Relaxed structures from a DFT study of interstitial H near the interface of HfO2 on Ge(001)

They can include metastable forms and reference structures, such as a clean host or a free molecule. Learned potentials proposed many of the starting structures, and made any amorphous part.

A periodic cell (Ge88H5Hf37O86, charge -1), relaxed in r2SCAN:
216
Lattice="11.3521 0 0 0 11.3521 0 -0.0988 -0.4446 27.7928" pbc="T T T"
Ge 11.158 8.885 0.292
Ge 0.444 2.49 0.488
Ge 8.233 5.551 0.507
Ge 5.908 7.97 0.489
Ge 2.734 0.069 0.606
Ge 8.762 0.058 0.645
Ge 5.166 3.221 0.601
Ge 3.381 5.023 0.653
Ge 9.978 7.076 1.525
Ge 7.121 9.819 1.695
Ge 4.266 1.397 1.946
Ge 1.334 9.924 1.933
Ge 10.139 1.437 2.046
Ge 1.545 4.116 1.958
Ge 6.991 4.08 1.973
Ge 4.273 6.913 1.961
Ge 11.336 5.641 3.114
Ge 8.658 8.436 3.086
Ge 5.712 11.231 3.227
Ge 8.549 2.783 3.345
Ge 2.801 8.433 3.256
Ge 5.715 5.557 3.415
Ge 2.839 2.694 3.468
Ge 0.052 11.289 3.487
Ge 7.456 6.838 4.477
Ge 7.127 1.285 4.698
Ge 9.997 4.239 4.697
Ge 1.385 6.989 4.658
Ge 9.905 9.813 4.733
Ge 4.201 9.906 4.699
Ge 4.271 4.16 4.82
Ge 1.44 1.341 4.92
H 6.529 7.804 5.438
Ge 5.7 2.699 6.149
Ge 2.791 5.592 6.141
Ge -0.012 8.395 6.121
Ge 2.852 -0.099 6.227
Ge -0.018 2.779 6.183
Ge 8.601 5.573 6.158
Ge 8.483 11.232 6.161
Ge 5.413 8.652 6.369
Ge 7.092 4.171 7.541
Ge 4.288 1.328 7.623
Ge 9.888 1.337 7.578
Ge 1.4 4.205 7.612
Ge 4.134 7.02 7.624
Ge 9.935 7.032 7.612
Ge 1.39 9.804 7.573
Ge 7.058 9.915 7.659
Ge 11.307 -0.117 8.964
Ge 2.835 2.77 8.994
Ge 8.494 2.78 9.006
Ge -0.022 5.603 9.04
Ge 5.629 5.585 8.953
Ge 8.497 8.462 9.023
Ge 5.677 -0.058 9.084
Ge 2.722 8.387 9.054
Ge 1.385 1.31 10.339
Ge 9.946 4.159 10.448
Ge 7.057 6.995 10.357
Ge 4.201 9.816 10.386
Ge 7.097 1.381 10.466
Ge 4.226 4.2 10.457
Ge 1.307 7.027 10.535
Ge 9.929 9.872 10.501
Ge 2.775 -0.1 11.757
Ge 0.012 2.666 11.83
Ge 8.512 5.642 11.786
Ge 5.6 8.364 11.765
Ge 8.555 0.017 11.892
Ge 5.667 2.77 11.864
Ge 2.708 5.555 11.88
Ge 11.291 8.443 12.01
Ge 7.027 9.892 13.073
Ge 4.135 1.347 13.176
Ge 7.268 4.078 13.204
Ge 4.158 6.959 13.237
Ge 1.308 4.124 13.321
Ge 1.449 9.916 13.345
Ge 10.022 1.33 13.438
Ge 9.861 6.98 13.404
Ge 5.847 5.626 14.327
Ge 5.477 -0.204 14.438
Ge 10.804 5.073 14.565
Ge 8.138 8.341 14.565
Ge 3.153 8.72 14.626
Ge 2.6 2.522 14.689
Ge 9.118 3.264 14.67
O 6.693 7.22 14.739
Ge 0.241 0.069 14.914
O 4.371 9.963 15.252
H 6.289 0.46 15.57
O 1.456 1.326 15.551
O 5.782 5.188 16.049
H 11.264 5.327 15.988
O 3.512 2.83 16.136
O 2.549 8.449 16.232
O 7.935 8.796 16.276
O 10.847 10.788 16.349
O 8.756 2.973 16.401
O 2.953 5.619 16.358
O 8.411 5.905 16.684
Hf 6.524 7.097 16.883
O -0.031 7.908 17.032
O 4.275 0.509 17.322
O 4.888 8.014 17.258
Hf 1.796 6.896 17.434
O 8.03 0.484 17.48
O 5.761 3.001 17.5
Hf 7.471 4.158 17.493
Hf 3.953 4.396 17.541
O 2.034 10.638 17.543
Hf 3.96 9.777 17.568
Hf 2.383 1.307 17.7
Hf 6.149 1.068 17.936
O 0.221 5.649 17.945
Hf 0.204 9.711 18.042
O 2.162 3.328 18.107
Hf 9.786 6.718 18.208
Hf 8.13 9.812 18.155
O 6.063 10.247 18.196
O 5.809 5.591 18.393
Hf 9.689 1.56 18.474
O 7.577 7.685 18.54
O 0.46 1.208 18.567
O 9.818 8.624 18.849
O 9.816 10.907 18.833
O 2.777 5.675 18.892
O 1.846 8.33 18.898
O 8.008 2.699 19.009
O 10.428 3.473 18.978
O 8.296 5.236 18.987
Hf 0.872 4.263 19.296
O 3.918 9.891 19.585
O 2.85 1.122 19.739
O 5.718 0.955 19.843
O 4.217 3.755 19.851
Hf 6.756 6.42 19.951
O 0.539 10.212 20.067
O 7.722 10.178 20.131
O 10.197 6.154 20.188
Hf 9.033 4 20.483
O 5.936 8.151 20.512
Hf 0.964 0.861 20.646
O 10.058 1.373 20.598
Hf 5.72 10.229 20.575
O 1.239 2.876 20.83
Hf 3.383 5.434 20.843
Hf 2.395 9.099 20.756
Hf 4.4 2.079 20.871
Hf 9.565 10.404 20.944
O 1.224 5.451 21.013
O 3.326 7.357 21.333
O 7.819 5.411 21.354
O 5.342 5.776 21.488
O 10.444 3.91 21.913
Hf 10.971 6.757 21.934
O 9.534 8.587 21.896
O 4.16 9.544 22.046
O 2.007 10.847 21.98
O 8.049 3.002 22.083
O 0.892 8.328 22.145
O 5.425 0.32 22.21
O 8.363 0.14 22.348
O 10.896 -0.12 22.361
Hf 5.152 7.76 22.408
O 3.208 1.75 22.469
O 5.333 3.131 22.462
O 3.03 4.391 22.525
Hf 1.006 3.894 22.632
Hf 9.678 1.84 22.733
O 6.74 9.224 22.713
Hf 6.746 4.486 22.791
Hf 3.647 -0.119 23.289
O 9.535 6.451 23.347
O 0.362 2.055 23.398
O 6.776 6.707 23.373
O 0.628 5.722 23.531
Hf 0.599 9.895 23.452
Hf 8.381 8.217 23.632
Hf 6.812 -0.168 23.721
Hf 3.866 3.199 23.953
O 4.61 7.492 24.334
O 2.435 9.889 24.309
O 9.586 3.42 24.427
O 10.326 9.076 24.426
O 9.27 0.995 24.599
O 5.006 10.433 24.614
O 6.708 1.65 24.719
O 1.889 3.699 24.666
O 7.415 4.54 24.739
O 4.942 4.731 24.691
O 3.129 1.401 24.912
O 7.965 9.898 24.881
O 0.286 -0.125 25.131
Hf 9.406 5.393 25.061
Hf 1.153 1.728 25.243
Hf 6.108 6.318 25.291
Hf 1.471 5.743 25.44
O 8.142 7.011 25.457
Hf 8.252 2.476 25.61
Hf 3.701 8.895 25.555
Hf 9.707 10.653 25.577
O 2.201 7.54 25.661
O 11.026 5.773 26.173
O 5.254 7.819 26.645
O 11.229 2.495 26.654
H 0.422 8.25 26.752
O 8.671 4.133 26.93
O 2.653 4.985 26.894
O 8.507 0.626 26.972
H 5.46 2.348 26.965
O 3.41 9.957 27.238
O 1.598 0.887 27.575
O 6.727 6.065 27.595
O 9.868 9.811 27.555

A periodic cell (Ge88H5Hf37O86, net moment 1 μB), relaxed in r2SCAN:
216
Lattice="11.3521 0 0 0 11.3521 0 -0.0988 -0.4446 27.7928" pbc="T T T"
Ge 11.138 8.855 0.326
Ge 0.432 2.476 0.485
Ge 8.216 5.533 0.509
Ge 5.9 7.962 0.489
Ge 8.759 0.027 0.643
Ge 2.723 0.054 0.607
Ge 5.152 3.213 0.61
Ge 3.363 5.014 0.656
Ge 9.945 7.049 1.555
Ge 7.113 9.807 1.698
Ge 4.251 1.384 1.947
Ge 1.324 9.911 1.938
Ge 10.126 1.417 2.038
Ge 1.53 4.1 1.96
Ge 6.976 4.069 1.983
Ge 4.26 6.904 1.955
Ge 11.334 5.624 3.129
Ge 8.63 8.435 3.118
Ge 5.704 11.224 3.217
Ge 8.534 2.756 3.34
Ge 2.79 8.417 3.255
Ge 5.691 5.552 3.418
Ge 2.829 2.685 3.468
Ge 0.04 11.278 3.489
Ge 7.409 6.842 4.51
Ge 7.109 1.274 4.696
Ge 9.976 4.214 4.694
Ge 1.377 6.983 4.663
Ge 9.9 9.809 4.744
Ge 4.185 9.906 4.681
Ge 4.257 4.149 4.821
Ge 1.428 1.335 4.913
H 6.475 7.814 5.472
Ge 2.786 5.59 6.136
Ge -0.012 8.393 6.127
Ge 2.85 -0.096 6.229
Ge 5.699 2.7 6.151
Ge -0.022 2.786 6.185
Ge 8.6 5.57 6.168
Ge 8.48 11.235 6.155
Ge 5.376 8.696 6.406
Ge 7.09 4.171 7.543
Ge 4.289 1.332 7.626
Ge 9.881 1.34 7.574
Ge 1.4 4.207 7.609
Ge 4.124 7.011 7.626
Ge 9.937 7.032 7.613
Ge 1.39 9.806 7.575
Ge 7.068 9.924 7.663
Ge 11.314 -0.105 8.963
Ge 2.841 2.776 8.997
Ge 8.496 2.788 9.005
Ge -0.015 5.61 9.037
Ge 5.631 5.588 8.952
Ge 8.506 8.467 9.023
Ge 5.682 -0.047 9.091
Ge 2.732 8.4 9.062
Ge 1.393 1.319 10.341
Ge 7.055 7.01 10.349
Ge 9.953 4.166 10.44
Ge 4.209 9.828 10.394
Ge 7.102 1.392 10.464
Ge 4.226 4.212 10.455
Ge 1.314 7.033 10.529
Ge 9.932 9.883 10.496
Ge 2.784 -0.085 11.762
Ge 0.021 2.68 11.826
Ge 8.518 5.661 11.762
Ge 5.611 8.378 11.771
Ge 8.564 0.032 11.896
Ge 5.667 2.781 11.858
Ge 2.72 5.571 11.889
Ge -0.043 8.466 12.008
Ge 7.036 9.907 13.076
Ge 4.143 1.363 13.178
Ge 7.272 4.1 13.167
Ge 4.172 6.972 13.244
Ge 1.311 4.139 13.319
Ge 1.462 9.93 13.35
Ge 10.035 1.345 13.431
Ge 9.866 6.993 13.38
Ge 5.87 5.64 14.318
Ge 5.49 -0.183 14.443
Ge 9.113 3.286 14.629
Ge 10.803 5.092 14.56
Ge 8.159 8.355 14.556
Ge 3.166 8.733 14.632
Ge 2.609 2.543 14.69
O 6.722 7.229 14.72
Ge 0.253 0.085 14.917
O 4.372 9.99 15.243
O 1.466 1.344 15.539
H 6.305 0.477 15.571
O 5.81 5.192 16.031
H 11.254 5.343 15.986
O 3.531 2.848 16.122
O 2.559 8.457 16.23
O 8.713 2.996 16.338
O 7.965 8.805 16.264
O 10.861 10.798 16.345
O 2.971 5.631 16.355
O 8.43 5.92 16.672
Hf 6.541 7.105 16.872
O -0.02 7.912 17.024
O 4.914 8.043 17.219
O 4.294 0.529 17.333
Hf 1.804 6.901 17.431
O 8.051 0.489 17.484
O 5.76 3.014 17.503
Hf 7.47 4.167 17.477
Hf 3.959 4.402 17.544
O 2.049 10.644 17.538
Hf 3.983 9.796 17.569
Hf 2.396 1.308 17.718
O 0.229 5.645 17.924
Hf 6.175 1.088 17.955
Hf 0.219 9.711 18.044
O 2.171 3.331 18.102
Hf 9.796 6.717 18.197
Hf 8.142 9.815 18.156
O 6.077 10.264 18.194
O 5.81 5.608 18.375
Hf 9.705 1.55 18.496
O 7.58 7.696 18.531
O 0.471 1.204 18.574
O 9.83 8.618 18.848
O 9.831 10.897 18.84
O 2.779 5.676 18.892
O 1.848 8.331 18.896
O 8.01 2.7 18.984
O 10.433 3.471 18.967
O 8.297 5.242 18.973
Hf 0.876 4.269 19.291
O 3.928 9.889 19.583
O 2.858 1.121 19.75
O 5.73 0.961 19.856
O 4.223 3.756 19.857
Hf 6.758 6.427 19.941
O 0.558 10.214 20.066
O 7.729 10.177 20.131
O 10.209 6.137 20.176
Hf 9.041 4.011 20.47
O 5.94 8.154 20.511
O 10.06 1.373 20.602
Hf 5.726 10.233 20.58
Hf 0.972 0.86 20.662
O 1.241 2.878 20.823
Hf 3.386 5.432 20.846
Hf 2.4 9.098 20.756
Hf 4.408 2.082 20.884
O 1.228 5.449 21.012
Hf 9.568 10.391 20.95
O 7.827 5.422 21.341
O 3.33 7.356 21.331
O 5.348 5.776 21.479
O 10.443 3.92 21.909
Hf 10.969 6.749 21.929
O 9.531 8.575 21.896
O 4.163 9.545 22.045
O 2.009 10.844 21.988
O 8.05 3.005 22.063
O 0.89 8.323 22.138
O 5.425 0.32 22.218
O 10.895 -0.132 22.362
O 8.362 0.137 22.351
Hf 5.152 7.758 22.404
O 3.207 1.749 22.474
O 5.332 3.138 22.481
O 3.032 4.395 22.533
Hf 1.005 3.894 22.625
Hf 9.667 1.835 22.731
O 6.741 9.219 22.715
Hf 6.758 4.487 22.774
Hf 3.646 -0.122 23.294
O 9.531 6.441 23.346
O 0.357 2.048 23.381
O 6.769 6.698 23.374
O 0.628 5.724 23.528
Hf 0.6 9.883 23.451
Hf 8.378 8.206 23.634
Hf 6.81 -0.18 23.727
Hf 3.858 3.202 23.964
O 4.604 7.488 24.334
O 2.435 9.878 24.31
O 9.572 3.407 24.421
O 10.328 9.062 24.428
O 9.273 0.982 24.603
O 5.004 10.428 24.62
O 6.707 1.636 24.729
O 1.872 3.695 24.664
O 7.402 4.534 24.729
O 4.911 4.724 24.748
O 3.114 1.398 24.917
O 7.967 9.885 24.884
O 0.286 -0.135 25.13
Hf 9.392 5.385 25.055
Hf 1.139 1.724 25.229
Hf 6.094 6.307 25.289
Hf 1.457 5.736 25.437
O 8.135 6.998 25.461
Hf 8.251 2.46 25.611
Hf 3.693 8.884 25.555
Hf 9.709 10.636 25.576
O 2.192 7.532 25.676
O 11.012 5.758 26.169
O 5.247 7.81 26.649
O 11.214 2.477 26.655
H 0.392 8.165 26.793
O 8.653 4.117 26.936
O 2.618 4.964 26.907
O 8.505 0.597 26.978
H 5.473 2.339 26.984
O 3.405 9.942 27.248
O 1.585 0.871 27.588
O 6.718 6.055 27.607
O 9.865 9.778 27.563

A periodic cell (Ge88H5Hf37O86, charge +1), relaxed in r2SCAN:
216
Lattice="11.3521 0 0 0 11.3521 0 -0.0988 -0.4446 27.7928" pbc="T T T"
Ge 11.117 8.856 0.344
Ge 0.429 2.473 0.476
Ge 8.208 5.535 0.509
Ge 5.896 7.968 0.48
Ge 8.758 0.032 0.636
Ge 2.725 0.051 0.599
Ge 5.157 3.236 0.635
Ge 3.351 5.016 0.646
Ge 9.919 7.045 1.58
Ge 7.103 9.82 1.685
Ge 4.251 1.387 1.936
Ge 4.234 6.921 1.93
Ge 1.32 9.916 1.934
Ge 10.119 1.424 2.032
Ge 1.52 4.1 1.951
Ge 6.98 4.097 2.015
Ge 11.333 5.621 3.131
Ge 8.603 8.465 3.14
Ge 2.775 8.415 3.247
Ge 5.711 11.237 3.205
Ge 8.533 2.755 3.347
Ge 5.627 5.567 3.426
Ge 2.823 2.684 3.453
Ge 0.027 11.278 3.481
Ge 7.368 6.833 4.511
Ge 7.108 1.275 4.699
Ge 9.978 4.21 4.698
Ge 1.374 6.982 4.662
Ge 4.198 9.901 4.651
Ge 4.238 4.13 4.831
Ge 9.904 9.814 4.759
Ge 1.428 1.329 4.894
H 6.562 7.881 5.501
Ge 2.777 5.583 6.132
Ge -0.008 8.391 6.13
Ge 2.854 -0.097 6.228
Ge 5.701 2.698 6.154
Ge -0.013 2.787 6.197
Ge 8.592 5.573 6.195
Ge 8.491 11.251 6.156
Ge 5.424 8.685 6.396
Ge 4.288 1.336 7.627
Ge 9.894 1.341 7.583
Ge 1.405 4.206 7.618
Ge 7.088 4.159 7.557
Ge 4.151 6.977 7.613
Ge 9.945 7.04 7.623
Ge 1.392 9.807 7.575
Ge 7.106 9.93 7.675
Ge -0.027 -0.106 8.971
Ge 2.845 2.775 9.006
Ge 8.508 2.785 9.013
Ge -0.011 5.608 9.04
Ge 5.645 5.575 8.971
Ge 2.76 8.409 9.045
Ge 8.522 8.463 9.046
Ge 5.676 -0.051 9.09
Ge 1.4 1.319 10.35
Ge 9.961 4.166 10.447
Ge 7.062 7.009 10.361
Ge 4.218 9.825 10.406
Ge 7.116 1.38 10.46
Ge 4.234 4.204 10.466
Ge 1.341 7.026 10.513
Ge 9.948 9.883 10.507
Ge 2.792 -0.085 11.768
Ge 0.029 2.68 11.832
Ge 8.529 5.659 11.768
Ge 5.619 8.376 11.782
Ge 8.574 0.026 11.904
Ge 5.676 2.767 11.857
Ge 2.732 5.568 11.895
Ge -0.015 8.463 12.004
Ge 7.044 9.906 13.083
Ge 4.151 1.361 13.182
Ge 7.283 4.091 13.16
Ge 1.315 4.141 13.323
Ge 4.181 6.969 13.254
Ge 10.044 1.344 13.434
Ge 9.883 6.991 13.378
Ge 1.475 9.927 13.354
Ge 5.883 5.632 14.313
Ge 5.498 -0.181 14.449
Ge 9.12 3.284 14.63
Ge 10.809 5.091 14.57
Ge 8.174 8.351 14.554
Ge 3.175 8.73 14.64
Ge 2.615 2.546 14.689
O 6.742 7.219 14.704
Ge 0.263 0.084 14.917
O 4.372 9.996 15.237
O 1.474 1.346 15.531
H 6.315 0.478 15.573
O 5.821 5.187 16.022
H 11.258 5.343 15.998
O 3.545 2.859 16.109
O 2.556 8.461 16.231
O 8.71 2.993 16.331
O 7.977 8.803 16.256
O 10.864 10.798 16.338
O 2.974 5.638 16.352
O 8.437 5.919 16.665
Hf 6.546 7.104 16.865
O -0.024 7.914 17.022
O 4.924 8.057 17.189
O 4.296 0.534 17.332
Hf 1.8 6.902 17.43
O 8.05 0.49 17.481
O 5.758 3.018 17.505
Hf 7.469 4.167 17.473
Hf 3.957 4.404 17.543
O 2.05 10.644 17.537
Hf 3.989 9.803 17.571
Hf 2.395 1.305 17.729
O 0.225 5.643 17.916
Hf 6.178 1.094 17.961
Hf 0.218 9.711 18.046
O 2.169 3.331 18.09
Hf 9.793 6.719 18.194
Hf 8.14 9.816 18.154
O 6.076 10.268 18.194
O 5.803 5.616 18.364
Hf 9.704 1.549 18.495
O 7.577 7.697 18.524
O 0.47 1.203 18.575
O 9.83 10.896 18.834
O 2.772 5.675 18.889
O 1.84 8.33 18.896
O 9.828 8.618 18.855
O 8.007 2.699 18.978
O 10.43 3.471 18.962
O 8.289 5.244 18.968
Hf 0.875 4.268 19.284
O 3.928 9.886 19.583
O 2.855 1.118 19.753
O 5.728 0.962 19.86
O 4.218 3.756 19.854
Hf 6.751 6.428 19.936
O 0.554 10.217 20.068
O 7.728 10.177 20.128
O 10.204 6.132 20.17
Hf 9.038 4.015 20.464
O 5.938 8.155 20.51
O 10.058 1.37 20.6
Hf 5.726 10.234 20.581
Hf 0.966 0.861 20.669
O 1.24 2.881 20.817
Hf 3.38 5.431 20.843
Hf 2.396 9.099 20.755
Hf 4.405 2.084 20.884
Hf 9.568 10.384 20.944
O 1.222 5.45 21.009
O 7.822 5.423 21.337
O 3.326 7.356 21.328
O 5.343 5.776 21.475
O 10.437 3.922 21.905
Hf 10.961 6.751 21.922
O 9.526 8.571 21.895
O 4.157 9.544 22.045
O 2.002 10.843 21.992
O 8.046 3.005 22.059
O 0.885 8.321 22.135
O 5.419 0.319 22.221
O 8.355 0.134 22.348
O 10.885 -0.139 22.362
Hf 5.146 7.757 22.4
O 3.203 1.749 22.474
O 5.327 3.14 22.479
O 3.026 4.399 22.534
Hf 0.998 3.898 22.617
Hf 9.659 1.83 22.721
O 6.735 9.217 22.715
Hf 6.755 4.486 22.768
Hf 3.641 -0.123 23.293
O 9.522 6.442 23.341
O 0.353 2.043 23.362
O 6.762 6.695 23.374
Hf 0.593 9.878 23.449
O 0.616 5.727 23.528
Hf 8.372 8.207 23.632
Hf 6.805 -0.179 23.724
Hf 3.852 3.203 23.961
O 4.593 7.484 24.332
O 2.427 9.876 24.313
O 9.577 3.408 24.422
O 10.32 9.061 24.43
O 9.258 0.985 24.599
O 4.995 10.424 24.622
O 6.694 1.637 24.729
O 1.859 3.696 24.657
O 7.404 4.525 24.728
O 4.908 4.72 24.752
O 3.101 1.4 24.917
O 7.959 9.884 24.885
Hf 9.393 5.388 25.045
O 0.277 -0.133 25.128
Hf 1.128 1.729 25.21
Hf 6.088 6.304 25.28
Hf 1.447 5.737 25.43
O 8.129 6.991 25.464
Hf 3.687 8.883 25.547
Hf 8.237 2.472 25.598
Hf 9.701 10.64 25.568
O 2.181 7.531 25.692
O 11.006 5.754 26.175
O 5.249 7.812 26.643
O 11.21 2.475 26.653
H 0.366 8.11 26.819
O 2.62 4.948 26.893
O 8.497 0.595 26.979
H 5.529 2.389 27.017
O 8.643 4.109 26.951
O 3.415 9.929 27.26
O 1.581 0.865 27.596
O 6.71 6.054 27.621
O 9.863 9.778 27.567

A periodic cell (Ge88H5Hf37O86, charge +1), relaxed in r2SCAN:
216
Lattice="11.3521 0 0 0 11.3521 0 -0.0988 -0.4446 27.7928" pbc="T T T"
Ge 11.076 8.841 0.376
Ge 0.405 2.467 0.467
Ge 8.179 5.537 0.502
Ge 5.883 7.973 0.475
Ge 2.707 0.045 0.584
Ge 8.742 0.027 0.64
Ge 5.155 3.251 0.655
Ge 3.341 5.021 0.652
Ge 9.831 7.06 1.611
Ge 7.098 9.815 1.699
Ge 4.242 1.375 1.909
Ge 1.494 4.103 1.932
Ge 4.233 6.916 1.931
Ge 1.312 9.911 1.932
Ge 10.104 1.423 2.033
Ge 6.969 4.124 2.039
Ge 11.263 5.609 3.083
Ge 2.791 8.422 3.238
Ge 8.512 8.436 3.216
Ge 5.688 11.231 3.194
Ge 8.517 2.759 3.344
Ge 2.8 2.658 3.414
Ge 5.666 5.634 3.452
Ge 0.019 11.274 3.474
Ge 1.296 6.997 4.576
Ge 7.101 1.268 4.69
Ge 4.27 4.095 4.743
Ge 9.927 4.242 4.697
Ge 9.893 9.814 4.746
Ge 4.237 9.862 4.671
Ge 7.13 7.067 4.758
Ge 1.426 1.317 4.886
Ge 2.555 5.352 5.901
Ge 8.509 -0.089 6.149
Ge 5.702 2.699 6.148
Ge -0.02 8.388 6.127
Ge 5.735 8.539 6.123
Ge 11.309 2.784 6.172
Ge 8.533 5.641 6.164
Ge 2.878 11.241 6.207
H 3.45 6.492 6.711
Ge 7.114 4.162 7.535
Ge 4.302 1.321 7.612
Ge 9.9 1.338 7.58
Ge 1.369 4.157 7.646
Ge 9.94 7.026 7.615
Ge 1.41 9.804 7.55
Ge 7.128 9.899 7.619
Ge 4.461 7.257 7.781
Ge -0.009 -0.112 8.959
Ge 5.708 -0.075 9.047
Ge 2.871 2.758 9.002
Ge 8.519 2.788 9.004
Ge 5.699 5.548 9.004
Ge -0.005 5.62 9.038
Ge 8.546 8.476 9.03
Ge 2.78 8.464 9.076
Ge 1.413 1.316 10.346
Ge 7.127 1.366 10.435
Ge 9.974 4.169 10.444
Ge 7.104 7.024 10.373
Ge 4.251 9.865 10.43
Ge 4.236 4.204 10.47
Ge 1.372 7.024 10.506
Ge 9.966 9.883 10.502
Ge 2.811 -0.063 11.785
Ge 0.04 2.68 11.825
Ge 5.695 2.761 11.839
Ge 8.561 5.67 11.777
Ge 5.639 8.382 11.785
Ge 8.588 0.028 11.894
Ge 2.748 5.57 11.904
Ge 0.009 8.466 11.995
Ge 7.299 4.091 13.142
Ge 7.064 9.911 13.085
Ge 4.174 1.378 13.193
Ge 1.324 4.138 13.321
Ge 4.201 6.973 13.256
Ge 10.056 1.344 13.429
Ge 9.915 6.998 13.387
Ge 1.492 9.929 13.353
Ge 5.907 5.632 14.305
Ge 5.516 -0.177 14.451
Ge 9.127 3.286 14.62
Ge 10.822 5.088 14.574
Ge 8.195 8.355 14.555
Ge 3.189 8.733 14.641
Ge 2.625 2.55 14.694
O 6.766 7.219 14.695
Ge 0.273 0.083 14.916
O 4.382 10.005 15.233
O 1.484 1.346 15.527
H 6.332 0.473 15.58
O 5.844 5.185 16.012
H 11.277 5.325 16.004
O 3.547 2.861 16.118
O 2.567 8.462 16.23
O 8.704 2.995 16.316
O 7.987 8.806 16.255
O 10.872 10.798 16.335
O 2.987 5.64 16.355
O 8.452 5.923 16.661
Hf 6.557 7.105 16.858
O -0.015 7.913 17.016
O 4.94 8.068 17.171
O 4.305 0.539 17.337
Hf 1.807 6.903 17.429
O 8.058 0.488 17.483
O 5.761 3.022 17.505
Hf 7.473 4.168 17.465
O 2.058 10.645 17.536
Hf 3.961 4.402 17.551
Hf 4 9.809 17.569
Hf 2.401 1.305 17.735
O 0.232 5.641 17.91
Hf 6.189 1.1 17.968
Hf 0.226 9.71 18.046
O 2.171 3.331 18.096
Hf 9.801 6.716 18.189
Hf 8.146 9.815 18.156
O 6.082 10.273 18.196
O 5.805 5.62 18.355
Hf 9.711 1.545 18.501
O 7.579 7.698 18.521
O 0.474 1.2 18.577
O 9.834 8.614 18.848
O 9.835 10.891 18.839
O 2.775 5.675 18.892
O 1.842 8.329 18.895
O 8.007 2.696 18.97
O 10.431 3.47 18.959
O 8.29 5.243 18.963
Hf 0.875 4.27 19.286
O 3.931 9.882 19.58
O 2.86 1.117 19.757
O 5.733 0.964 19.865
O 4.223 3.755 19.857
Hf 6.753 6.428 19.931
O 0.562 10.216 20.066
O 7.729 10.173 20.13
O 10.211 6.126 20.165
Hf 9.04 4.016 20.46
O 5.938 8.154 20.507
O 10.058 1.372 20.602
Hf 5.726 10.233 20.581
Hf 0.969 0.859 20.673
O 1.239 2.88 20.816
Hf 3.382 5.429 20.847
Hf 2.397 9.097 20.755
Hf 4.409 2.083 20.892
Hf 9.566 10.381 20.95
O 1.225 5.448 21.01
O 7.827 5.428 21.332
O 3.328 7.354 21.327
O 5.347 5.774 21.471
O 10.436 3.928 21.904
Hf 10.961 6.744 21.924
O 9.525 8.567 21.897
O 8.044 3.005 22.049
O 4.158 9.544 22.043
O 2.002 10.84 21.992
O 0.883 8.317 22.131
O 5.418 0.319 22.222
O 10.886 -0.144 22.361
O 8.354 0.133 22.35
Hf 5.146 7.755 22.398
O 3.201 1.749 22.476
O 5.326 3.142 22.49
O 3.027 4.398 22.538
Hf 0.998 3.896 22.616
Hf 9.652 1.83 22.725
O 6.735 9.214 22.715
Hf 6.759 4.487 22.762
Hf 3.638 -0.125 23.294
O 9.521 6.437 23.345
O 0.348 2.04 23.359
O 6.758 6.692 23.374
Hf 0.59 9.871 23.448
O 0.62 5.726 23.525
Hf 8.37 8.201 23.636
Hf 6.8 -0.187 23.728
Hf 3.847 3.202 23.97
O 4.583 7.474 24.326
O 2.424 9.871 24.306
O 9.56 3.402 24.417
O 10.318 9.054 24.433
O 9.263 0.977 24.603
O 4.993 10.42 24.619
O 6.696 1.629 24.732
O 1.852 3.691 24.659
O 7.39 4.526 24.724
O 4.888 4.716 24.779
O 3.095 1.395 24.919
O 7.958 9.879 24.887
Hf 9.379 5.382 25.048
O 0.277 -0.141 25.126
Hf 1.12 1.722 25.209
Hf 6.077 6.298 25.282
Hf 1.44 5.732 25.431
O 8.123 6.988 25.467
Hf 3.676 8.872 25.542
Hf 8.236 2.458 25.606
Hf 9.701 10.632 25.573
O 2.171 7.527 25.689
O 10.997 5.74 26.17
O 11.184 2.463 26.642
O 5.243 7.82 26.636
O 2.608 4.947 26.897
H 0.314 8.062 26.855
O 8.49 0.591 26.98
H 5.538 2.421 27.036
O 8.628 4.107 26.95
O 3.396 9.923 27.246
O 1.562 0.863 27.585
O 6.68 6.047 27.607
O 9.854 9.778 27.575
